{"formula": "monoclinic Pb2P2O7", "sg": "C2/m", "xc": "DFT (PBE)", "formation energy per atom [eV atom⁻¹]": -1.91}
{"formula": "tetragonal Cu2CoSnS4", "sg": "I-42m", "xc": "DFT (PBE)", "formation energy per atom [eV atom⁻¹]": -0.33}
{"formula": "SrCoNi4", "sg": "Cmmm", "xc": "DFT (r2SCAN)", "formation energy per atom [eV atom⁻¹]": 0.06}
{"formula": "cubic Tl3(SeO4)F", "sg": "P-43m", "xc": "hybrid DFT (HSE06)", "formation energy per atom [eV atom⁻¹]": -1.01}